Calculated properties

B3LYP-D4/C-PCM predicts that the transition state in the aqueous cleavage of the Si-O bond of Si(CH3)2-O in the ring Si(CH3)2O(SiH2O) (a cluster model of a low-k organosilicate) by OH⁻ (3 further explicit waters, etchant at 1 mol/L, direct path with no adduct; at this point: Si-O forms, Si-O breaks and H transfer) has a Si-O distance (bond to the leaving group) of 1.731 Å, a magnitude of the imaginary frequency of 63 cm-1, a Si-O distance (forming bond) of 2.957 Å and an angle between the forming bond and the bond to the leaving group of 161 degrees.
one-shot HSE06 on r2SCAN+rVV10 orbitals and geometries predicts that a free-standing (010) film of 6 cation layers cut from polar orthorhombic (Pca21) HfO2 (polar axis c, 2×1 cell, bare, doped with 2 N for O and 1 O vacancy per 53 Å² cell, dopants in the middle layers) (remark: not checked against measurements; the doped film is only metastable; includes a rearrangement of a face) has a solution energy (taking up NH3 and giving off H2O) of 2.568 eV per N.
r2SCAN molecular dynamics gives the recoil ejection of W from the surface of initially clean W(110) with 7.1 F atoms added per nm² (kick along the outward normal to the W atom, which has 10 W-W and 2 W-F bonds to the surface and lies 1.55 Å below the highest atom, 0.85 nm² cell at 0 K) (remark: not checked against measurements; the free atom's calculated spin isn't the real one's) an outward kinetic energy left to the WF once it has escaped (estimated after a recoil of 11.98 eV) of 0.25 eV, an outward kinetic energy left to the WF once it has escaped (estimated after a recoil of 12.64 eV) of 0.10 eV and an outward kinetic energy left to the W once it has escaped (estimated after a recoil of 13.88 eV) of 2.02 eV.
r2SCAN meta-GGA gives N on S's site next to a vacancy of S in 2H-WS2 in P63/mmc (2H polytype, at the measured lattice, charge +1, C3v symmetry, local vibrational mode: the highest of 2, 2-fold degenerate) a share of the mode's kinetic energy (on the defect's N) of 0.96.
LAK on r2SCAN geometries gives an O atom (bonded to 2 In, 1 Ga and 1 Zn; 3.91 Å from the defect) at interstitial H (charge +1; as a hydroxyl; nearest metals Zn at 2.4 Å, Zn at 2.5 Å, Zn at 2.7 Å, Zn at 2.8 Å and Ga at 3.1 Å) in amorphous mixed oxide of indium, gallium and zinc in the atomic proportions 3:1:2 (remark: such values missed their lab check; a learned potential made the glass; the sign means little, as η is near 1) a quadrupole coupling C_Q of ¹⁷O of -2.96 MHz.
r2SCAN+rVV10 gives PH3 adsorbed on hydroxylated α-Al2O3(0001), with 5.1 terminal OH and 5.1 bridging OH per nm² (coverage 0.73 per nm², intact) (remark: not checked against measurements) an adsorption energy (negative if bound) of -0.42 eV.
ωB97M-V//ωB97X-D3(BJ) predicts that the gas-phase dissociative ionization e⁻ + NbCl5(SMe2) → NbCl4(SMe2) + Cl⁺ + 2 e⁻ (remark: not checked against measurements) has a thermochemical threshold energy at 0 K of 15.69 eV.
HSE06-D3(BJ)//r2SCAN+rVV10 predicts that the etch step (*Si)2(*SiCl)CCl → the surface without it + CCl2(g) (CCl2 leaving, with its neighbour's Cl; C in place of the reacting Si atom) on Cl/Si(100)-(2×1) with Cl-Si-Si-Cl dimers (1.18 nm² cell) (remark: its k-points omit Γ, so the gap may be too wide) has a calculated gap of the thin slab with its surface states (before the step) of 1.91 eV, a highest occupied level of the slab (before the step, relative to vacuum) of -6.50 eV and a lowest unoccupied level of the slab (before the step, relative to vacuum) of -4.59 eV.
ωB97M-V//ωB97X-D3(BJ) predicts that the process e⁻ + Mn(OH)(acac)(g) → Mn(OH)(g) + acac⁺(g, rearranged) + 2 e⁻ (acac: acetylacetonato) (remark: not checked against measurements) has a thermochemical threshold energy at 0 K of 12.78 eV.
PBEsol on HSE06 geometries gives a selenium substitutional on silicon in zinc-blende SiGe (an ordered alloy, charge +1, spin 1/2, about Td symmetry, nucleus: Ge with 4 Si at 2.40 Å, 3.93 Å from the atom with the most spin, mean of 12 alike) (remark: the isotropic part lacks core polarization) an isotropic ⁷³Ge hyperfine coupling a of -1.75 MHz and an axial ⁷³Ge hyperfine coupling b (A∥ = a + 2b) of -0.10 MHz.
DFT (PBEsol) gives HfO2 in the orthorhombic Pbcn structure with 6.25% Eu on the cation sublattice and 1.56% charge-compensating vacancies on the O sublattice (stress-free, one quasi-random Hf30Eu2O63 cell) (remark: not checked against measurements) a shortest edge of the pseudocubic cell of 4.965 Å, a middle edge of the pseudocubic cell of 5.200 Å and a longest edge of the pseudocubic cell of 5.652 Å.
r2SCAN meta-GGA gives diffusion of interstitial tantalum in zircon-type ZrSiO4 (path: the lowest for long-range travel along one line, charge +2) (remark: the supercell may bias an open shell's anisotropy; a doubtful electronic state; not checked against measurements) a migration barrier at a hydrostatic volume change of -1.5% of 0.295 eV, a migration barrier at a hydrostatic volume change of +1.5% of 0.265 eV, a migration barrier at -2% biaxial strain in the (001) plane of 0.487 eV, a migration barrier at +2% biaxial strain in the (001) plane of 0.051 eV, a migration barrier at -1% strain under uniaxial stress along [100] in the most favourable orientation of 0.422 eV and a migration barrier at +1% strain under uniaxial stress along [100] in the most favourable orientation of 0.304 eV.
HSE06 + one-dimensional multiphonon theory gives P on Si's site next to interstitial O in beta-Si3N4 in P63/m (net spin 1 μB at charge -2 and 0 μB at charge -3, in a metastable form at charge -2) (remark: it has rearranged away from the named sites; one charge is never the lowest (negative U); the repulsion is overstated; such values missed their lab check badly, and real capture can be far faster) a direct multiphonon capture cross-section at 300 K (electron capture at charge -2) of 3.4e-22 cm², a direct multiphonon capture cross-section at 150 K (electron capture at charge -2) of 5.2e-24 cm², a direct multiphonon capture cross-section at 450 K (electron capture at charge -2) of 3.8e-21 cm², a direct multiphonon capture coefficient at 300 K (electron capture at charge -2) of 4.6e-15 cm³/s and an activation energy of the capture cross-section near 300 K (electron capture at charge -2) of 0.16 eV.
LAK on r2SCAN geometries predicts that an O atom (bonded to 1 In, 1 Ga and 2 Zn; 3.06 Å from the defect) at an O vacancy with one H 2.7 Å away (charge -1; as H on metal; the missing O was bonded to 1 In and 2 Zn; the metals nearest to the vacant site are Zn at 1.2 Å, Zn at 1.8 Å, In at 2.3 Å, Ga at 2.9 Å and Ga at 2.9 Å) in glassy InGaZnO4 (remark: such values missed their lab check; a learned potential made the glass; metals trap two of the electrons, and in HSE06 such forms are almost never as stable as charge +1) has a quadrupole coupling C_Q of ¹⁷O of 1.48 MHz.
r2SCAN meta-GGA predicts that cobalt on Ru sites in the RuAl(110) / Si-terminated 3C-SiC(111) coincidence interface (substituting for Ru 3.4 Å from the interface plane, one solute atom per 1.64 nm², matched at 13:20 surface cells, rotated by 16.1°, SiC strained by 0.8% and -1.3%) (remark: not checked against measurements; an idealized interface, with no sites tried inside the SiC) has a segregation energy from a substitutional site in bulk RuAl (negative if bound) of -0.15 eV.
r2SCAN+rVV10 gives the band of the O-H stretch of hydrogen-bonded OH bonded to Si (one mode per cell) at the reacting site after the step O-HfCl3* + H2S → O-HfCl2(SH)* + HCl (earlier: HfCl4 binds at O-H and loses Cl as HCl) on (101)-oriented alpha-cristobalite SiO2 with 4.9 Q3 Si-OH surface sites per nm² (1.6 nm² cell) (remark: such values missed their lab check in r2SCAN+rVV10; the product may have lower forms) a harmonic wavenumber of 3396 cm-1 and a harmonic wavenumber with D in place of H of 2476 cm-1.
r2SCAN-D4/SMD//B3LYP-D4 gives the aqueous cleavage of the Si-H bond of SiH2(NH2)-H (a cluster model of hydrogen-rich nitride or polysilazane) by HF (3 further explicit waters, etchant at 1 mol/L, a second alternative to the lowest path found, associative path) (remark: this method missed its lab check) a Gibbs energy barrier at 25 °C (largest rise from the reactants or any minimum reached first) of 101.1 kJ/mol.
optB88-vdW//rev-vdW-DF2 gives SiHI2 adsorbed on Ni/Si-terminated NiSi(111) precovered with 1.9 acac per nm² (1.54 nm² cell, acac: acetylacetonate) (remark: the same calculation in rev-vdW-DF2 missed its lab check on clean surfaces) a formation energy (against HI(g), SiH4(g) and H2(g)) of -2.63 eV.
r2SCAN ΔSCF on r2SCAN+rVV10 geometries gives a C atom (in C2H5Al; bonded to 3 H and Al) of reacted AlMe2Cl (split into C2H5Al (on Ta), H (on Ta) and Cl (on Ta)) on bare Ta(110) (coverage 0.81 per nm²) (remark: not checked against measurements; other products may be lower; a charge-transfer final state, so the main line may lie higher) a core-level C 1s binding-energy shift (relative to C bonded to 3 H and Al in gaseous AlMe2Cl, after adding the adsorbate-free surface's work function) of -1.50 eV and a final-state (screening) part of the C 1s shift (relative to C bonded to 3 H and Al in gaseous AlMe2Cl, after adding the adsorbate-free surface's work function) of -2.00 eV.
r2SCAN meta-GGA predicts that an antimony substitutional on lanthanum in cubic lanthanum sesquioxide in Ia-3, No. 206 (on the 8a site with 6 O neighbours at a mean 2.45 Å) has a Bader charge of the Sb atom (defect charge +2) of 2.96 e, a Bader charge of the Sb atom (defect charge 0) of 1.86 e and a Bader charge of the Sb atom (defect charge -2) of 0.65 e.
r2SCAN meta-GGA gives an O atom (bonded to 2 In and 1 Ga; 3.64 Å from the defect) at an O vacancy (charge 0; the missing O was bonded to 4 In; nearest metals In at 1.9 Å, In at 2.2 Å, In at 2.3 Å, In at 2.7 Å and In at 3.9 Å) in amorphous In-Ga-Zn oxide (In:Ga:Zn = 4:1:1) (remark: such values missed their lab check; a learned potential made the glass) a quadrupole coupling C_Q of ¹⁷O of 6.06 MHz and a field-gradient asymmetry η of 0.51.
DD-RSH-CAM predicts that a tungsten substitutional on boron in Al7BN8 in Cm, No. 8 (an ordered alloy) (remark: spin-orbit coupling matters here, and is left out; less sure for a partly filled d or f shell) has a transition level above valence band (0/-1) of 4.61 eV and a transition level below conduction band (0/-1) of 1.28 eV.
PBEsol ΔSCF on HSE06 geometries gives an O atom (bonded to 2 Si at 1.61 to 1.62 Å with an angle of 133°; 5.0 Å from the defect's centre; 1.9 Å into the amorphous SiO2 from the interface) at an O vacancy (charge 0; 3.1 Å into the amorphous SiO2 from the interface) in a stack of amorphous Al2O3 on amorphous SiO2 (remark: atoms' shifts narrowly missed their lab check; one small model of the interface) a core-level O 1s binding-energy shift (relative to the same atom without the defect) of -0.08 eV, an initial-state part of the O 1s shift (relative to the same atom without the defect) of -0.08 eV and a final-state (screening) part of the O 1s shift (relative to the same atom without the defect) of 0.00 eV.
a mean-field microkinetic model on RPBE//rev-vdW-DF2 (worse than guessing on published processes) predicts that deposition of molybdenum on Mo(321) by thermal ALD cycles of MoO2(CH3COCHCOCH3)2/HCOOH (doses: 10 Pa for 2 s then 100 Pa for 10 s, with 5 s purges, acac: acetylacetonate) (remark: this model missed its lab check; every site acts as a step edge in the model; the precursor already loosens a ligand as it lands; the model has no sink for the precursor's carbon, so any that stays limits growth; saturation is unsure, as dense layers rebuild the surface; no growth of Mo, with solid C favoured; that may be false, as this functional puts deposition too far uphill) has a net Mo growth per cycle (200 °C) of 0.00 atoms/nm².
LAK on r2SCAN geometries predicts that an O atom (bonded to 1 Ga and 2 Zn; 2.78 Å from the defect) at an O vacancy holding one H (charge -1; as H on metal; the missing O was bonded to 2 In and 2 Zn; nearest metals In at 1.7 Å, In at 2.1 Å, Zn at 2.3 Å, Zn at 2.3 Å and In at 3.2 Å) in amorphous mixed oxide of indium, gallium and zinc in the atomic proportions 4:2:3 (remark: such values missed their lab check; a learned potential made the glass; metals trap two of the electrons, and in HSE06 such forms are almost never as stable as charge +1) has a quadrupole coupling C_Q of ¹⁷O of 5.03 MHz.
r2SCAN+rVV10 predicts that the etch step *Ta + *OH + HI(g) → *Ta-I + H2O(g) (HI turning OH into H2O) on amorphous Ta2O5 with 4.7 OH per nm² (at a site with one Ta that starts bonded to O at 1.86, O at 1.90, O at 1.93, O at 1.97, O at 2.16 and O at 2.17 Å, 1.27 nm² cell) (remark: not checked against measurements; one patch of a glass that a learned potential made; the surface is metastable, as it has a lower form) has an adsorption energy before reaction (negative if bound) of -0.49 eV, a reaction energy (from the separated reactants to the separated products) of -0.24 eV, a reaction energy (from the separated reactants to the separated products, at the best site found) of -0.44 eV and a reaction energy (from the separated reactants to the adsorbed products, before desorption) of -0.50 eV.
HSE06 on r2SCAN geometries predicts that an In atom (bonded to 6 O; 3.96 Å from the defect) at interstitial H (charge -1; as H on metal; nearest metals Ga at 1.6 Å, Ga at 1.8 Å, Ga at 2.8 Å, In at 3.0 Å and Ga at 3.2 Å) in amorphous mixed oxide of indium, gallium and zinc in the atomic proportions 1:2:1 (remark: such values missed their lab check, which had only other elements; a learned potential made the glass; usually not the lowest form at this charge) has a quadrupole coupling C_Q of ¹¹⁵In of -193 MHz.
ωB97M-V/C-PCM//B3LYP-D4 predicts that the aqueous cleavage of the Ge-O bond of GeF3-OSi(OH)3 (a cluster model of a silicate of Ge) by OH⁻ (3 further explicit waters, etchant at 1 mol/L, associative path) (remark: this method missed its lab check) has a Gibbs energy of the fifth intermediate relative to the separated reactants (adduct, 25 °C) of -122.8 kJ/mol, a Gibbs energy of the sixth transition state relative to the separated reactants (Ge-O breaks, 25 °C) of -119.0 kJ/mol and a Gibbs energy of the product complex relative to the separated reactants (25 °C) of -136.6 kJ/mol.
DFT (PBEsol) predicts that zinc-blende AlN doped with 12.5% Ca on the cation sublattice and compensated by 4.17% vacancies on the N sublattice (stress-free, one quasi-random Al42Ca6N46 cell) (remark: the same calculation in HSE06 missed its lab check) has a calculated band gap (counting any defect levels) of 1.0 eV.
r2SCAN + Kubo-Greenwood on PBEsol geometries predicts that Ru54Si36O10 as a non-crystalline solid (melt-quenched, atoms at rest) (remark: this method missed its lab check on glasses; its elements have begun to separate, so it may depend on the cell's size; a learned potential made the glass) has a residual resistivity of 259 μΩ cm.
RPBE at r2SCAN's lattice gives a sulfur substitutional on arsenic complexed with a beryllium substitutional on gallium in CuAu-I ordered GaInAs2 (In and Ga in alternate (001) planes (the real alloy is mostly random), charge 0, Cs symmetry, local vibrational mode: the 3rd highest of 3) a harmonic wavenumber (64-site cell, one k-point) of 394 cm-1.
r2SCAN meta-GGA predicts that a hafnium substitutional on yttrium complexed with an aluminum substitutional on yttrium in cubic yttrium sesquioxide in Ia-3, No. 206 (in its lowest form at each charge) (remark: not checked against measurements) has a transition level above valence band (+1/0) of 4.24 eV, a pressure coefficient of the transition level's height above the valence band (+1/0) of 16 meV/GPa and a pressure coefficient of the transition level's depth below the conduction band (+1/0) of 11 meV/GPa.